Computed values

1. tBuCOOH adsorbed on amorphous SiO2 with 4.1 OH per nm², coverage 0.69 per nm², intact: r2SCAN+rVV10 (remark: this method missed its lab check; one small patch, and a learned potential made the glass; the surface is metastable, as it has a lower form) E_ads (negative for stable adsorption) -1.32 eV
2. HfCp2Me2 adsorbed on amorphous Si2N2O with 1.7 NH2, 3.4 OH and 3.4 NH per nm², adsorbed without dissociation, 0.85/nm²: ωB97M-V//r2SCAN+rVV10 (remark: not checked against measurements; one small patch, and a learned potential made the glass; the surface is metastable, as it has a lower form) E_ads (negative for stable adsorption) -1.00 eV
3. 1,3-dimethylimidazol-2-ylidene adsorbed on Mo(110), with half a layer of O in threefold hollows (2×1), coverage 0.89 per nm², intact: r2SCAN+rVV10 (remark: not checked against measurements) E_ads (negative for stable adsorption) -1.94 eV
4. SiH4 adsorbed on Ni/Si-terminated NiSi(111) precovered with 2.6 Si per nm², 1.16 nm² cell: rev-vdW-DF2 (remark: this method missed its lab check on clean surfaces) adsorption energy (negative values indicate binding) -0.23 eV, change in adsorption energy relative to the clean surface (positive = weaker binding) 0.04 eV
5. β-Si₃N₄(0001) with 6.0 F and 6.0 NH per nm² and adsorbed ZrCl₄, adsorbed without dissociation, 0.67/nm²: rev-vdW-DF2//r2SCAN+rVV10 (remark: not checked against measurements) E_ads (negative for stable adsorption) -0.52 eV
6. SiH2(NEt2)2 adsorbed on bare Si(100), with buckled dimers (p(2×2)), adsorbed without dissociation, 0.42/nm²: ωB97M-V//r2SCAN+rVV10 (remark: the same calculation in r2SCAN+rVV10 missed its lab check; partly dissociated, with a bond stretched by over 18%; at best metastable, as a reacted form is lower in r2SCAN+rVV10) E_ads (negative for stable adsorption) -2.87 eV
7. thiophene adsorbed on bare RuAl(110), adsorbed without dissociation, 1.00/nm²: rev-vdW-DF2 (remark: the same calculation in r2SCAN+rVV10 missed its lab check; at best metastable, as a reacted form is lower in r2SCAN+rVV10) E_ads (negative for stable adsorption) -1.94 eV
8. SiCl4 adsorbed on Si-terminated PtSi(011) (axes b < a < c) precovered with 15.8 Si per nm², 1.58 nm² cell: RPBE//rev-vdW-DF2 (remark: the same calculation in rev-vdW-DF2 missed its lab check on clean surfaces; the search may have missed a lower arrangement of the layer) adsorption energy (negative values indicate binding) 0.25 eV, change in adsorption energy relative to the clean surface (positive = weaker binding) 0.01 eV
9. SiH₃Cl adsorbed on a bare anatase TiO₂(101) slab, adsorbed without dissociation, 0.86/nm²: HSE06-D3//r2SCAN+rVV10 (remark: not checked against measurements; at best metastable, as a reacted form is lower in r2SCAN+rVV10) E_ads (negative for stable adsorption) -0.65 eV
10. cyclo[C(CH(CH3)2)CH2CH2C(CH3)CHCH] adsorbed on Ru(0001): optB88-vdW//rev-vdW-DF2 (remark: the same calculation in rev-vdW-DF2 missed its lab check) adsorption energy (negative values indicate binding) -2.33 eV, formation energy ΔE_f with respect to gaseous CH₄ and H₂ 6.30 eV
11. SiH₄ adsorbate on a bare m-WO₃(001) slab, adsorbed without dissociation, 0.92/nm²: RPBE-D3//r2SCAN+rVV10 (remark: not checked against measurements; at best metastable, as a reacted form is lower in r2SCAN+rVV10) E_ads (negative for stable adsorption) -0.42 eV
12. CpH adsorbed on Rh(111) precovered with 7.9 CO per nm², in-plane cell area 1.01 nm²: r2SCAN+rVV10//rev-vdW-DF2 (remark: the same calculation in rev-vdW-DF2 missed its lab check on clean surfaces; the slab's lower magnetic state isn't used) adsorption energy (negative values indicate binding) -2.42 eV, change in adsorption energy relative to the clean surface (positive = weaker binding) 0.24 eV
13. ZnMe2 adsorbed on hydroxylated monoclinic ZrO2(-111), with 4.5 bridging OH per nm², adsorbed without dissociation, 0.75/nm²: r2SCAN+rVV10 (remark: not checked against measurements; a bond of the surface opens) E_ads (negative for stable adsorption) -1.35 eV
14. SiHF₃* on W(110): r2SCAN+rVV10//rev-vdW-DF2 (remark: the same calculation in rev-vdW-DF2 missed its lab check; some starts fell apart, so it may be short-lived) adsorption energy (negative values indicate binding) -0.33 eV, energy of formation from HF(g), SiH₄(g) and H₂(g) -4.48 eV
15. PH₃ on the bare nickel (111) surface, adsorbed without dissociation, 1.20/nm²: vdW-DF2 (remark: the same calculation in r2SCAN+rVV10 missed its lab check; at best metastable, as a reacted form is lower in r2SCAN+rVV10) E_ads (negative for stable adsorption) -0.89 eV
16. W(NtBu)2(NMe2)2 adsorbed on hydroxylated α-Al2O3(0001), with 15.3 bridging OH per nm², coverage 0.73 per nm², intact: HSE06-D3//r2SCAN+rVV10 (remark: not checked against measurements) E_ads (negative for stable adsorption) -1.23 eV
17. WCl₅ over Ir(111) partly covered by a (2×2) O adlayer of one-quarter monolayer in fcc threefold hollows, adsorbed without dissociation, 0.98/nm²: r2SCAN+rVV10 (remark: not checked against measurements; a bond of the surface opens) E_ads (negative for stable adsorption) -3.48 eV
18. AlCl₃ on the Al/Ni-terminated (110) surface of NiAl at an initial Cl coverage of 7.5 atoms nm⁻², in-plane cell area 0.94 nm²: rev-vdW-DF2 (remark: this method missed its lab check on clean surfaces; the layer rearranges into a higher form than its reference, and a lower one may exist; an adsorbed state may be short-lived) adsorption energy (negative values indicate binding) -0.50 eV, change in adsorption energy relative to the clean surface (positive = weaker binding) 1.19 eV
19. NH₃ on the diamond (100) (2×1) reconstructed surface with each dimer atom capped by one H, adsorbed without dissociation, 0.99/nm²: ωB97M-V//r2SCAN+rVV10 (remark: not checked against measurements) E_ads (negative for stable adsorption) -0.15 eV
20. NH(CH3)2 adsorbed on clean Cu(111), adsorbed without dissociation, 1.14/nm²: rev-vdW-DF2 (remark: the same calculation in r2SCAN+rVV10 missed its lab check) E_ads (negative for stable adsorption) -0.87 eV
21. H adatom on clean rutile SnO₂(110), 0.78 adsorbates per nm²: RPBE-D3//r2SCAN+rVV10 (remark: not checked against measurements; a self-trapped state could be lower; the gap nearly closes, so it's sensitive to the cell and method; depends on the slab's thickness) E_ads (negative for stable adsorption) -3.60 eV, adsorption energy using one-half the total energy of free H₂ as the zero -1.31 eV
22. clean c-TaN(100) substrate, distorted, after MoO₂Cl₂ adsorption, adsorbed without dissociation, 0.65/nm²: RPA@PBEsol//r2SCAN+rVV10 (remark: not checked against measurements; the thin slab distorts; the surface is metastable, as it has a lower form) E_ads (negative for stable adsorption) -6.35 eV
23. HF on hydroxylated m-HfO₂(-111) (2.3 terminal OH, 2.3 bridging OH, 2.3 H₂O per nm²), adsorbed without dissociation, 0.76/nm²: RPA@PBEsol//r2SCAN+rVV10 (remark: not checked against measurements; at best metastable, as a reacted form is lower in r2SCAN+rVV10) E_ads (negative for stable adsorption) -0.61 eV
24. SiMe3F adsorbed on bare Co(0001), adsorbed without dissociation, 1.19/nm²: rev-vdW-DF2 (remark: the same calculation in r2SCAN+rVV10 missed its lab check; at best metastable, as a reacted form is lower in r2SCAN+rVV10) E_ads (negative for stable adsorption) -0.40 eV